{"compound": "GaF3(01-12) with a single GaF3 unit added", "system": "ligand transfer F* + Hacac → acac* + HF, which hands acac to the added Ga atom (originally bonded to 6 F), lateral cell area of 2.01 nm²", "method": "r2SCAN+rVV10", "remark": "the product has a lower form", "ΔE_ZPE for the reaction, from isolated reactants to isolated products [eV]": -0.09}
{"compound": "HfO2", "space_group": "Pca21", "system": "F on O's site next to Sc on Hf's site, charge +1, spin 1/2, on the O site with 3 Hf at a mean 2.10 Å, about C1 symmetry, nucleus: O with 4 Hf at 2.14 to 2.24 Å, 2.69 Å from the atom with the most spin", "method": "DFT-HSE06", "remark": "a lower, rearranged state exists; the electron may be partly the host's own", "isotropic hyperfine interaction with the oxygen-17 nucleus [MHz]": -3.51, "anisotropic ¹⁷O hyperfine coupling constant b (A∥ = a + 2b) [MHz]": -4.61, "C_Q(¹⁷O) [MHz]": -1.77, "nuclear quadrupole coupling asymmetry η": 0.37, "∫(ρ↑ − ρ↓) dV over the atom's Voronoi cell [electrons]": 0.023, "N_s↑ − N_s↓ in the atom's PAW sphere [electrons]": 0.001}
{"compound": "180° wall with an (010) wall plane in the polar o-phase (Pca2_1) of Hf0.944Y0.028Nb0.028O2", "system": "tetragonal pattern carried through the wall, polar layers unshifted, one random solid-solution snapshot, N = 216 sites", "method": "r2SCAN+rVV10", "a_single-domain [angstrom]": 5.236, "lattice constant b (of a single domain) [Å]": 5.025, "c-axis lattice parameter (single domain) [angstrom]": 5.049}
{"compound": "amorphous InGaZnO_x (In/Ga/Zn molar ratio 1/3/6)", "system": "84 O atoms, quenched sample no. 5, free of defects", "method": "DFT-r2SCAN", "remark": "not checked against measurements; a learned potential made the glass", "initial-state ΔBE(O 1s), avg. of the 15 atoms bonded to 2 Ga + 1 Zn vs. avg. of all O [eV]": 0.03, "initial-state ΔBE(O 1s), avg. of the 3 atoms bonded to 2 Ga + 2 Zn vs. avg. of all O [eV]": 0.70, "initial-state ΔBE(O 1s), avg. of the 7 atoms bonded to 1 Ga + 2 Zn vs. avg. of all O [eV]": -0.31, "initial-state ΔBE(O 1s), avg. of the 14 atoms bonded to 1 Ga + 3 Zn vs. avg. of all O [eV]": 0.23, "initial-state ΔBE(O 1s), avg. of the 3 atoms bonded to 2 In + 2 Zn vs. avg. of all O [eV]": -0.33, "avg. O 1s ΔBE vs. overall mean (initial state, 3 sites bonded to 1 In + 2 Ga + 1 Zn) [eV]": 0.07}